Computed values

- C10H6F6N2O2 in P-1, No. 2: evGW0@PBEsol calculated band gap Eg 5.7 eV
- CoIn8 in P-62m: rSCAN calculated band gap Eg 0.0 eV
- Ti2MoGe6 in C222, No. 21, -0.5% (001) biaxial strain: TASK calculated band gap Eg 0.0 eV
- CoNiP in P4/nmm: TM calculated band gap Eg 0.0 eV
- Ba2CaSe3 in P-3m1, No. 164, in the unit cell of Ba2CaS3: HSE06 calculated band gap Eg 2.5 eV
- Pb7SiC4 in P3m1, No. 156, P = 8 GPa: r2SCAN+rVV10 calculated band gap Eg 0.0 eV
- CaCu4In in F-43m: r2SCAN+rVV10 calculated band gap Eg 0.0 eV
- GaAl2B2Sb5 in R3m, No. 160, R3m configuration, 10% heteroatomic pairs: r²SCAN calculated band gap Eg 0.0 eV
- Ag5BiO5 in C2/m, No. 12, -0.8% (001) biaxial strain: r²SCAN calculated band gap Eg 0.0 eV
- romarchite (tin monoxide): HISS calculated band gap Eg 0.5 eV; vs observed: band gap 0.7 eV (indirect, approximate)
- RePtSe2Te2, sheet: LDA (VWN) calculated band gap Eg 0.0 eV
- V3Se4Te2 in P3m1, No. 156, magnetic ordering: ferromagnetic: LDA calculated band gap Eg 0.0 eV
- PtPdZnGa in P4mm, No. 99, in the unit cell of PtPdAgGa: LDA calculated band gap Eg 0.0 eV
- Ti2Ir2Co2CdGa in P-4m2, No. 115: r2SCAN+rVV10 calculated band gap Eg 0.0 eV
- Ca3ZnO4 in Amm2, No. 38: HSE06 calculated band gap Eg 3.8 eV
- Mg2Cu4SiGeS6Se2 in Cm, at 15 GPa: LAK calculated band gap Eg 1.5 eV
- lithium azide in R-3m, No. 166, under +1.12% shear between [0001] and [1-100]: evGW0@r2SCAN calculated band gap Eg 7.5 eV
- Pb3GeO8 in P2, No. 3, -1.5% (001) biaxial strain: r²SCAN calculated band gap Eg 0.0 eV
- rhombohedral BiAlO3, -0.5% (11-20) biaxial strain: DD-r2SCANH calculated band gap Eg 4.7 eV
- Hf4NiPd7Zn4 in P-43m, No. 215: HSE06 calculated band gap Eg 0.0 eV
- C14H6Mn2O6 in P-1, at 1.5 GPa: HSE06+D3 calculated band gap Eg 3.9 eV
- SrNiS3 in P63/mmc: PBEsol calculated band gap Eg 0.0 eV
- Sc8Fe3RuPd4 in I4/mmm, at 3 GPa: r²SCAN calculated band gap Eg 0.0 eV
- WPt3 in P4/mmm, No. 123, in the unit cell of WNi3: LDA calculated band gap Eg 0.0 eV